HSE06 run on Mg3BN3 (P63/mmc), -1% biaxial strain in the (0001) plane finished: strain along the (0001) plane normal = 0.474 %
PBEsol+SOC run on CrRh5 (Cmmm) finished: net spin moment = 0.12 μB per atom
HSEsol run on Nb₄ZnAlC₂ (P-6m2) finished: density of states N(E) averaged over approximately EF ± 0.2 eV = 0.360 states/eV per atom
N12 run on CaScCu₂Ga₂ (P-3m1) finished: lowest zone-centre optic mode frequency (negative when imaginary) = 103.9 cm⁻¹
r²SCAN+rVV10 run on Pb₂Ge₃SeTe₄ (Imm2) finished: electron band mass = 0.16 m₀
r²SCAN+SOC run on Ti₂InC MAX phase finished: computed energy gap = 0.00 eV; vs expt.: band gap = 0 eV (a metal, no gap)
r²SCAN run on Pr₂Sn₂O₅S₂ (I4/mmm) finished: volume per atom = 17.2 Å³/atom
PBEsol+DMFT run on CoPd₃ (P4/mmm), +1% biaxial strain in the (001) plane finished: largest long-lived d-shell local moment in the paramagnetic state = 1.884 μ_B, highest instantaneous on-site magnetic moment of the d electrons = 2.018 μ_B
PBEsol run on SrEuCu₂As₂ (P-3m1), on the lattice of SrCaCu2As2 finished: density of states N(E) averaged over approximately EF ± 0.2 eV = 0.898 states/eV per atom, spin polarization P close to the Fermi level = 92.87 %, maximum local spin moment = 6.766 μ_B
PBEsol run on Ir4P4Te3S (R3), +3% biaxial strain in the (0001) plane finished: volume per atom = 18.1 Å³/atom
PBEsol+DMFT run on V2TiS5Te (P3m1) finished: largest long-lived d-shell local moment in the paramagnetic state = 0.635 μ_B, highest instantaneous on-site magnetic moment of the d electrons = 1.909 μ_B, effective mass enhancement = 1.587
PBEsol run on zinc-blende CdTe (F-43m), +3% shear strain between [001] and [110] finished: E_strain = 1.903 meV/atom, shearing stress (τ) = 0.595 GPa
PET-MAD-S 1.6 (machine-learned potential) run on Ba₃PdO₄ (I4/mmm) finished: Hill-averaged shear modulus GH = 26.87 GPa, VRH Young's modulus = 73.26 GPa, single-crystal elastic constant C11 = 202.2 GPa, single-crystal elastic constant C12 = 111.9 GPa, single-crystal elastic constant C13 = 28.23 GPa, single-crystal elastic constant C33 = 121.5 GPa
PBEsol run on ZrAgAu₄ (F-43m) finished: incompressibility = 159 GPa
PBEsol run on Y₄PSbBi₂ (P2/m) finished: volume per atom = 27.7 Å³/atom
MACE-MPA-0 (machine-learned potential) run on Ta₄Nb₄MnFe (Cmmm), +2.4% uniaxial strain along [010], other dimensions held (remark: without LO-TO splitting) finished: highest Γ-point phonon frequency = 235 cm⁻¹
MACE-MPA-0 (machine-learned potential) run on Ca₂ScO₃ (Immm) finished: volume per atom = 13.5 Å³/atom
HSE06 run on SrCo₂In₂ (I4/mmm), on the lattice of SrIr2In2 finished: density of states N(E) averaged over approximately EF ± 0.2 eV = 0.520 states/eV per atom, spin polarization P close to the Fermi level = -9.70 %, maximum local spin moment = 1.986 μ_B
r²SCAN run on Rh₃Sn (I4/mmm), -1% biaxial strain in the (100) plane finished: volume per atom = 15.0 Å³/atom
HSE06 run on AcAg₂BSe₄ (I222) finished: E_form = -0.86 eV atom⁻¹
r²SCAN run on beta-CuAlO₂ finished: lowest zone-centre optic mode frequency (negative when imaginary) = 63.88 cm⁻¹
SCAN run on Ga2Sb (P63/mmc), +1.2% uniaxial strain along [0001] finished: density of states N(E) averaged over approximately EF ± 0.2 eV = 0.408 states/eV per atom, longitudinal stress in uniaxial tension (+) or compression (−) = 0.252 GPa
HSE06 run on YCrF6 (R-3), -1.5% biaxial strain in the (0001) plane (remark: without LO-TO splitting) finished: highest Γ-point phonon frequency = 646 cm⁻¹
PET-OMAD-S (machine-learned potential) run on Mg₄AsSe₂Cl (I4/mmm) finished: E_form = -1.14 eV atom⁻¹
HSE06 run on TiNbZn (Imm2), on the lattice of TiNbAl finished: density of states N(E) averaged over approximately EF ± 0.2 eV = 0.415 states/eV per atom, mean magnitude of the group velocity on the Fermi surface = 4.359 10⁵ m/s
MACE-MPA-0 (machine-learned potential) run on HfSn₃Zr₄C₂ (Fmmm) finished: E_form = 0.01 eV atom⁻¹
SevenNet-l3i5 (machine-learned potential) run on SrHgF₄ (P4/mmm), 1 + 1 superlattice finished: volume per atom = 15.9 Å³/atom
WC run on Mg₂ScPd₂ (C2/m) finished: E_form = -0.63 eV atom⁻¹
PBEsol run on CsLiZnSe₂ (I-4m2) finished: total (electronic + ionic) dielectric constant = 10.2
PET-MAD-S 1.6 (machine-learned potential) run on YGaP₂ (P-4m2) (remark: doubtful: the cell is unstable against strain in DFT) finished: single-crystal elastic constant C11 = 105.9 GPa, single-crystal elastic constant C12 = 28.30 GPa, single-crystal elastic constant C13 = 54.86 GPa, single-crystal elastic constant C33 = 112.8 GPa, single-crystal elastic constant C44 = -20.87 GPa
r²SCAN run on GeSiO₄ (Cmmm) finished: Hill-averaged shear modulus GH = 182.3 GPa, VRH Young's modulus = 449.7 GPa, VRH Poisson's ratio = 0.234, isotropic aggregate VP = 9.917 km/s, S-wave velocity of the polycrystalline material = 5.847 km/s
PBEsol run on Nb₃WSn₂ (Amm2) finished: E_form = -0.06 eV atom⁻¹